DFT results

amorphous Al<sub>2</sub>O<sub>3</sub> with 7.2 OH groups/nm², Si atom (bonded to 2 H and 2 N) of intact adsorbed SiH2(NEt2)2, surface coverage 0.45 nm⁻² by PBEsol ΔSCF on r²SCAN+rVV10 geometries (remark: not checked against measurements; one small patch, and a learned potential made the glass; the surface is metastable, as it has a lower form) -> Si 2p3/2 core-level shift (CLS) vs. gas-phase BDEAS Si bonded to 2 H and 2 N 0.26 eV
bare (111)-oriented copper surface, Si atom (bonded to O and 3 C) of intact adsorbed SiMe3(OH), surface coverage 1.14 nm⁻² by r²SCAN ΔSCF on r²SCAN+rVV10 geometries (remark: not checked against measurements; the hole is probably overscreened in this small cell) -> core-level Si 2p3/2 binding-energy shift (relative to Si bonded to O and 3 C in gaseous SiMe3(OH), after adding the adsorbate-free surface's work function) -0.28 eV, final-state (screening) part of the Si 2p3/2 shift (relative to Si bonded to O and 3 C in gaseous SiMe3(OH), after adding the adsorbate-free surface's work function) -1.66 eV
clean wurtzite ZnO(10-10), Si atom (in Cl2Si; bonded to 2 Cl, and to 2 O of the surface) of the adsorbed product of the step SiCl3* → SiCl2* + Cl* (earlier: Si2Cl6 dissociates at its bond to SiCl3; SiCl3 = trichlorosilyl), surface coverage 0.75 nm⁻² by HSE06 ΔSCF on r²SCAN+rVV10 geometries (remark: not checked against measurements; the product may have lower forms) -> Si 2p3/2 binding energy shift relative to Si bonded to 3 Cl and Si in gas-phase Si<sub>2</sub>Cl<sub>6</sub> -1.16 eV
clean C54-TiSi<sub>2</sub>(001) slab, Si atom (in Br2Si; bonded to 2 Br, and to 2 Si and 2 Ti of the surface) of reacted SiBr4 (split into Br2Si (on Si and Ti) and 2 × Br (on Ti)), surface coverage 0.64 nm⁻² by RPBE ΔSCF on r²SCAN+rVV10 geometries (remark: not checked against measurements; the thin slab distorts; the surface is metastable, as it has a lower form; other products may be lower) -> XPS chemical shift of Si 2p3/2 vs. Si bonded to 4 Br in SiBr<sub>4</sub>(g) (adsorbate-free surface work function added) -5.54 eV
Ir(111) with one fcc-bound O atom per four top-layer Ir atoms (2×2 periodicity), Si atom (bonded to 2 Cl, and to O and Ir of the surface) of intact adsorbed SiCl2, surface coverage 0.98 nm⁻² by RPBE ΔSCF on r²SCAN+rVV10 geometries (remark: not checked against measurements; a bond of the surface opens) -> XPS chemical shift of Si 2p3/2 vs. Si bonded to 2 Cl in SiCl<sub>2</sub>(g) (adsorbate-free surface work function added) -2.94 eV
GaN(10-10), with one F on each top Ga and one H on each top N, Si atom (in C3H9Si; bonded to 3 C, and to F of the surface) of reacted SiMe3Cl (split into C3H9FSi (with F from the slab, with no bond to the surface) and Cl (on Ga)), surface coverage 1.01 nm⁻² by HSE06 ΔSCF on r²SCAN+rVV10 geometries (remark: not checked against measurements; other products may be lower) -> Si 2p3/2 core-electron binding energy shift (ΔCEBE) from the Si site with 3 C and one Cl as bonded neighbours in an isolated SiMe3Cl molecule 0.12 eV
fluorinated anatase TiO2(101), with 5.2 terminal F and 5.2 bridging F per nm², Si atom (in H2ISi; bonded to 2 H and I, and to F of the surface) of reacted SiH2I2 (split into FH2ISi (with F from the slab, with no bond to the surface) and I (on Ti)), coverage 0.86 per nm² by PBEsol ΔSCF on r²SCAN+rVV10 geometries (remark: not checked against measurements; other products may be lower) -> Si 2p3/2 CLS (reference: Si bonded to 2 H and 2 I in SiH<sub>2</sub>I<sub>2</sub> gas) -0.04 eV
clean InAs(110) surface, Si atom (in C3H9Si; bonded to 3 C, and to As of the surface) of the adsorbed product of the step SiMe3(NMe2) → SiMe3* + NMe2*, surface coverage 0.64 nm⁻² by PBEsol ΔSCF on r²SCAN+rVV10 geometries (remark: not checked against measurements; the product may have lower forms) -> Si 2p3/2 binding energy shift with respect to Si bound to one N and 3 C in gaseous (dimethylamino)trimethylsilane -0.94 eV
β-Si<sub>3</sub>N<sub>4</sub>(0001) slab terminated by 6.0 NH<sub>2</sub> and 6.0 NH per square nanometer of surface, Si atom (in C4H13N2Si; bonded to H and 2 N, and to N of the surface) of the adsorbed product of the step N-SiH2(NHtBu)* + NH2 → N-SiH(NH2)(NHtBu)* + H (earlier: SiH2(NHtBu)2 binds at N-H and loses NHtBu as tBuNH2), surface coverage 0.67 nm⁻² by HSE06 ΔSCF on r²SCAN+rVV10 geometries (remark: not checked against measurements; the product may have lower forms) -> core-level Si 2p3/2 binding-energy shift (relative to Si bonded to 2 H and 2 N in gaseous SiH2(NHtBu)2) -1.17 eV
bare MgO(100), Si atom (bonded to 2 H and 2 N, and to O of the surface) of intact adsorbed SiH2(NHtBu)2, coverage 0.71 per nm² by HSE06 ΔSCF on r²SCAN+rVV10 geometries (remark: not checked against measurements) -> core-level Si 2p3/2 binding-energy shift (relative to Si bonded to 2 H and 2 N in gaseous SiH2(NHtBu)2) -0.78 eV
amorphous SiO<sub>2</sub> with 4.1 OH groups/nm², Si atom (in a molecule with no bond to the surface; bonded to 4 I) of intact adsorbed SiI4, surface coverage 0.69 nm⁻² by PBEsol ΔSCF on r²SCAN+rVV10 geometries (remark: not checked against measurements; one small patch, and a learned potential made the glass; the surface is metastable, as it has a lower form) -> Si 2p3/2 chemical shift referenced to the silicon atom bonded to 4 I in the free SiI<sub>4</sub> molecule -0.75 eV
Si(100)-(2×1) with every dimer capped by one OH and one H, the OH groups aligned on one side of the row, Si atom (in a molecule with no bond to the surface; bonded to N and 3 C; one of 2 alike) of intact adsorbed SiMe3(NHSiMe3), surface coverage 0.85 nm⁻² by PBEsol ΔSCF on r²SCAN+rVV10 geometries (remark: not checked against measurements; the surface is metastable, as it has a lower form) -> Si 2p3/2 core-level binding energy shift relative to Si bonded to N and 3 C in SiMe3(NHSiMe3) vapor -0.85 eV
clean Si-Co-Si trilayer-terminated CoSi<sub>2</sub>(111), Si atom (in I2Si; bonded to 2 I, and to Co and Si of the surface) of reacted SiI4 (split into I2Si (on Co and Si) and 2 × I (on Co and Si)), surface coverage 0.91 nm⁻² by PBEsol ΔSCF on r²SCAN+rVV10 geometries (remark: not checked against measurements; other products may be lower) -> XPS chemical shift of Si 2p3/2 vs. Si bonded to 4 I in SiI<sub>4</sub>(g) (adsorbate-free surface work function added) -3.26 eV
bare 4H-SiC(11-20), Si atom (in C4H12NSi; bonded to 2 C and N, and to C of the surface) of reacted SiMe3(NMe2) (split into C4H12NSi (on C and Si) and CH3 (on Si)), surface coverage 0.93 nm⁻² by HSE06 ΔSCF on r²SCAN+rVV10 geometries (remark: not checked against measurements; other products may be lower) -> Si 2p3/2 binding energy shift with respect to Si bound to one N and 3 C in gaseous (dimethylamino)trimethylsilane 0.98 eV
H-covered Ru(0001) (θ = 1 ML, fcc sites), Si atom (bonded to 4 H, and to 3 Ru of the surface) of intact adsorbed SiH3, surface coverage 0.99 nm⁻² by PBEsol ΔSCF on r²SCAN+rVV10 geometries (remark: not checked against measurements; a bond of the surface opens) -> XPS chemical shift of Si 2p3/2 vs. Si bonded to 4 H in SiH<sub>4</sub>(g) (adsorbate-free surface work function added) -2.08 eV
bare (111)-oriented platinum surface, Si atom (in C2H6Si; bonded to 2 C, and to 2 Pt of the surface) of the adsorbed product of the step SiMe3* → SiMe2* + Me* (earlier: SiMe3(NMe2) dissociates at its bond to NMe2), surface coverage 0.94 nm⁻² by PBEsol ΔSCF on r²SCAN+rVV10 geometries (remark: not checked against measurements; the program warned about the relaxation's electronic state; the product may have lower forms) -> core-level Si 2p3/2 binding-energy shift (relative to Si bonded to N and 3 C in gaseous SiMe3(NMe2), after adding the adsorbate-free surface's work function) -0.47 eV
Si0.5Ge0.5(100), with OH on each dimer's Si and H on its Ge, on alternate sides of the row, Si atom (in C3H9Si; bonded to 3 C, and to O of the surface) of reacted SiHMe3 (split into C3H10OSi (with OH from the slab, with no bond to the surface) and H (on Si)), coverage 0.82 per nm² by r²SCAN ΔSCF on r²SCAN+rVV10 geometries (remark: not checked against measurements; one random arrangement of the alloy; other products may be lower) -> core-level Si 2p3/2 binding-energy shift (relative to Si bonded to H and 3 C in gaseous SiHMe3) -0.82 eV, initial-state part of the Si 2p3/2 shift (relative to Si bonded to H and 3 C in gaseous SiHMe3) 0.36 eV, final-state (screening) part of the Si 2p3/2 shift (relative to Si bonded to H and 3 C in gaseous SiHMe3) -1.18 eV
amorphous InGaZnO<sub>4</sub> with 6.9 OH groups/nm², Si atom (in ClH2OSi; bonded to H, O and Cl, and to O of the surface) of the adsorbed product of the step O-SiHCl2* + H2O → O-SiHCl(OH)* + HCl (earlier: SiHCl3 binds at O-H and loses Cl as HCl), surface coverage 0.86 nm⁻² by PBEsol ΔSCF on r²SCAN+rVV10 geometries (remark: not checked against measurements; one small patch, and a learned potential made the glass; the surface is metastable, as it has a lower form; the product may have lower forms) -> Si 2p3/2 core-level shift relative to Si bonded to H and 3 Cl in gas-phase SiHCl<sub>3</sub> -2.74 eV
θ-TaN(0001), with a full layer of NH in the places of the next N, Si atom (in C3H9Si; bonded to 3 C, and to N of the surface) of the adsorbed product of the step N-H* + SiMe3(NMe2) → N-SiMe3* + HNMe2, surface coverage 1.12 nm⁻² by PBEsol ΔSCF on r²SCAN+rVV10 geometries (remark: not checked against measurements; an idealized termination; the program warned about the relaxation's electronic state; the slab is probably too thin, so it may be 0.4 eV off; the product may have lower forms; the hole is probably overscreened in this small cell) -> core-level Si 2p3/2 binding-energy shift (relative to Si bonded to N and 3 C in gaseous SiMe3(NMe2), after adding the adsorbate-free surface's work function) -2.49 eV
bare (111)-oriented palladium surface, Si atom (in C6H14NSi; bonded to N, and to 3 Pd of the surface) of reacted SiH3(NiPr2) (split into C6H14NSi (on Pd) and 3 × H (on Pd)), surface coverage 0.95 nm⁻² by RPBE ΔSCF on r²SCAN+rVV10 geometries (remark: not checked against measurements; other products may be lower) -> vacuum-referenced Si 2p3/2 BE shift (adsorbate-free substrate's work function added) from the gas-phase SiH<sub>3</sub>(NiPr<sub>2</sub>) value for Si with bonds to 3 H and N -1.56 eV
zinc-blende ZnS(110) with as many H<sub>2</sub>S as top-layer Zn, one in three dissociated to SH and H, Si atom (in C5H16NSi, which has no bond to the surface; bonded to 3 C and N) of reacted SiMe3(NMe2) (turned into C5H16NSi (with H from the slab, with no bond to the surface)), surface coverage 0.82 nm⁻² by PBEsol ΔSCF on r²SCAN+rVV10 geometries (remark: not checked against measurements; the surface is metastable, as it has a lower form; other products may be lower) -> Si 2p3/2 binding energy shift with respect to Si bound to one N and 3 C in gaseous (dimethylamino)trimethylsilane 1.20 eV
clean Cu<sub>2</sub>O(111) surface, Si atom (in H8NSi3; bonded to 2 H and N, and to O of the surface) of reacted trisilylamine (split into H8NSi3 (on Cu and O) and H (on Cu)), surface coverage 0.81 nm⁻² by HSE06 ΔSCF on r²SCAN+rVV10 geometries (remark: not checked against measurements; another termination may be more stable; the surface is metastable, as it has a lower form; other products may be lower) -> Si 2p3/2 core-level shift with respect to gaseous SiH<sub>3</sub>(NSi<sub>2</sub>H<sub>6</sub>) (its Si bound to 3 H and N) -0.35 eV
bare (110)-oriented tungsten surface, Si atom (bonded to 2 Cl, and to 4 W of the surface) of intact adsorbed SiH2Cl2, surface coverage 0.88 nm⁻² by r²SCAN ΔSCF on r²SCAN+rVV10 geometries (remark: not checked against measurements; at best metastable, as a reacted form is lower) -> work-function-corrected Si 2p3/2 BE shift (adsorbate-free surface Φ added) relative to Si coordinated by 2 H and 2 Cl in gas-phase SiH<sub>2</sub>Cl<sub>2</sub> -2.84 eV, Si 2p3/2 initial-state CLS (vs. Si bonded to 2 H and 2 Cl in gas-phase SiH<sub>2</sub>Cl<sub>2</sub>, adsorbate-free surface work function added) 0.46 eV, final-state (screening) part of the Si 2p3/2 shift (relative to Si bonded to 2 H and 2 Cl in gaseous SiH2Cl2, after adding the adsorbate-free surface's work function) -3.30 eV
bare (0001)-oriented cobalt surface, Si atom (in SiH; bonded to H, and to 3 Co of the surface) of the adsorbed product of the step SiH2* → SiH* + H* (earlier: SiH4 dissociates at its bond to H, then the fragment gives H to the face), surface coverage 1.19 nm⁻² by RPBE ΔSCF on r²SCAN+rVV10 geometries (remark: not checked against measurements; the product may have lower forms) -> XPS chemical shift of Si 2p3/2 vs. Si bonded to 4 H in SiH<sub>4</sub>(g) (adsorbate-free surface work function added) -3.18 eV
clean AlN(10-10) surface, Si atom (in H7NSi3; bonded to 3 H and N) of reacted trisilylamine (split into H7NSi3 (on N) and 2 × H (on Al)), surface coverage 1.08 nm⁻² by PBEsol ΔSCF on r²SCAN+rVV10 geometries (remark: not checked against measurements; other products may be lower) -> Si 2p3/2 core-level shift with respect to gaseous SiH<sub>3</sub>(NSi<sub>2</sub>H<sub>6</sub>) (its Si bound to 3 H and N) -0.85 eV
fluorinated (001)-oriented m-HfO<sub>2</sub> slab with 7.6 bridge-bonded F atoms per nm², Si atom (bonded to 4 F, and to O of the surface) of intact adsorbed SiF4, surface coverage 0.95 nm⁻² by r²SCAN ΔSCF on r²SCAN+rVV10 geometries (remark: not checked against measurements; one of several forms of this termination; the surface is metastable, as it has a lower form; at best metastable, as a reacted form is lower) -> Si 2p3/2 chemical shift referenced to the silicon atom bonded to 4 F in the free SiF<sub>4</sub> molecule -2.07 eV, Si 2p3/2 BE shift, initial-state part (reference: Si bonded to 4 F in gas-phase SiF<sub>4</sub>) -0.12 eV, final-state component ΔE<sub>final</sub> of the Si 2p3/2 shift from Si bonded to 4 F in SiF<sub>4</sub> gas -1.95 eV